HSE06 on r2SCAN geometries run on amorphous In-Ga-Zn-O (In:Ga:Zn = 2:1:1), H atom (neighbours Zn at 1.80 Å (which has 4 O), Zn at 1.90 Å (4 O), In at 2.02 Å (5 O); nearest O at 2.21 and 2.33 Å) with the most spin in its sphere at interstitial H (charge 0; as H on metal; nearest metals Zn at 1.8 Å, Zn at 1.9 Å, In at 2.0 Å, Zn at 2.4 Å and Ga at 3.2 Å) (remark: a learned potential made the glass; this form is never the stable one in HSE06) finished: ¹H isotropic hyperfine parameter a = 877 MHz, ¹H hyperfine coupling tensor principal component (smallest in magnitude) = 874 MHz, second-strongest principal hyperfine coupling to the hydrogen-1 nucleus = 875 MHz, ¹H hyperfine coupling tensor principal component (largest in magnitude) = 881 MHz
HSE06 on r2SCAN geometries run on amorphous In-Ga-Zn-O (In:Ga:Zn = 3:1:2), O atom (bonded to 2 In and 2 Zn; 2.68 Å from the defect) at an O vacancy holding one H (charge -1; as H on metal; the missing O was bonded to 3 In and 1 Zn; nearest metals In at 1.7 Å, In at 2.1 Å, In at 2.5 Å, In at 2.7 Å and Zn at 3.7 Å) (remark: such values missed their lab check; a learned potential made the glass; it may ionize in a larger cell; metals trap two of the electrons, and in HSE06 such forms are almost never as stable as charge +1) finished: ¹⁷O quadrupole coupling constant (C_Q) = -3.35 MHz
HSE06 run on beta-SiC, nearest-neighbor V_Si–V_C pair, 3C polytype, charge 0, spin 1, about C3v symmetry, nucleus: Si with 4 C at 1.88 to 1.89 Å, 4.72 Å from the atom with the most spin, mean of 3 alike (remark: the isotropic part lacks core polarization) finished: ²⁹Si A-tensor principal component of least magnitude = 0.71 MHz, median-magnitude eigenvalue of A(²⁹Si) = 0.88 MHz, silicon-29 hyperfine interaction along the principal axis of strongest coupling = 1.01 MHz
r2SCAN+rVV10 run on Al/V co-substituted anatase TiO2 with 1 Al and 1 V on the Ti sublattice per 8 f.u., energetically preferred among sampled configurations, mechanically free, P2 structure (remark: not checked against measurements) finished: largest oxygen shift from the ideal position = 0.11 angstrom